DFT results

Task: estimate the r2SCAN on r2SCAN+rVV10 geometries result for a C atom (bonded to O and Co; one of 5 alike) of intact adsorbed dicobalt hexacarbonyl tert-butylacetylene on clean monoclinic ZrO2(-111) surface (coverage = 0.75/nm2) (remark: at best metastable, as a reacted form is lower).
Answer: Bader effective charge of carbon in the ground state 1.01 e and max–min spread in initial-state C 1s chemical shifts among like atoms 0.49 eV

Q: What does r2SCAN on r2SCAN+rVV10 geometries give for a C atom (in C6H19AlN3; bonded to 3 H and N; C-N 1.48 Å; one of 2 alike) of reacted Al(NMe2)3 (turned into C6H19AlN3 (with H from the slab, on O)) on Si(100)(2×1) with 0.5 ML OH and 0.5 ML H paired on each dimer, with OH confined to one side of the row (coverage = 0.85/nm2) (remark: the surface is metastable, as it has a lower form; other products may be lower)?
A: The Bader effective charge of carbon in the ground state is 0.31 e, the net Bader charge of the core-ionized carbon atom, core-hole charge included is -0.81 e, the core-hole-induced increase in the adsorbate's Bader electron count (overestimates CT) is 0.08 and the max–min spread in initial-state C 1s chemical shifts among like atoms is 0.31 eV.

Q: What does r2SCAN on r2SCAN+rVV10 geometries give for a C atom (in C2H5Al; bonded to 2 H and Al) of the adsorbed product of the step O-AlMe2* + O → O-AlMe(CH2)* + OH (earlier: AlMe3 monomer binds at O-H and loses Me as CH4) on hydroxylated alpha-phase Al2O3 (0001) with 15.3 × 10¹⁴ bridging OH groups per cm² (coverage = 0.73/nm2) (remark: the product may have lower forms; less sure, as electrons probably drifted into a level that the hole pulls down)?
A: The net Bader charge of the core-ionized carbon atom, core-hole charge included is -1.19 e, the μ_spin(C) with the core hole is 0.40 Bohr magnetons and the core-hole-induced increase in the adsorbate's Bader electron count (overestimates CT) is 0.28.